Q: What does r²SCAN+rVV10 give for η-Sn4Au (space group Ccce, orthorhombic) (+1.6% equibiaxial strain in (010))?
A: The density of electronic states g(E) within roughly 0.2 eV on either side of the Fermi level is 0.421 states/eV per atom.

Q: What does r²SCAN give for Ir3Te5Se (space group Cm, monoclinic)?
A: The density of electronic states g(E) within roughly 0.2 eV on either side of the Fermi level is 0.178 states/eV per atom.

Task: estimate the GGA-PBE result for MoHfTi2Si4 (space group Pmm2, orthorhombic).
Answer: density of electronic states g(E) within roughly 0.2 eV on either side of the Fermi level 0.516 states/eV per atom

Q: What does AM05 give for V2SeP (space group P-6m2)?
A: The density of electronic states g(E) within roughly 0.2 eV on either side of the Fermi level is 0.651 states/eV per atom and the average electron speed at the Fermi level is 3.040 10⁵ m/s.

Task: estimate the PW91 result for Ni2PdPtGe4 (space group Pm, monoclinic).
Answer: density of electronic states g(E) within roughly 0.2 eV on either side of the Fermi level 0.306 states/eV per atom

Q: What does r²SCAN give for MoVTiC2 (space group R3m, rhombohedral)?
A: The density of electronic states g(E) within roughly 0.2 eV on either side of the Fermi level is 0.385 states/eV per atom.

Task: estimate the vdW-DF-C09 result for FeCoB2 (space group P21/m) (+2.4% biaxial strain in the (010) plane) (remark: doubtful: the average over energy may be far from the value at the Fermi level itself, and can even change the other way).
Answer: density of electronic states g(E) within roughly 0.2 eV on either side of the Fermi level 0.514 states/eV per atom

Task: estimate the LDA result for SnBiAu2 (space group P-6m2, hexagonal).
Answer: density of electronic states g(E) within roughly 0.2 eV on either side of the Fermi level 0.440 states/eV per atom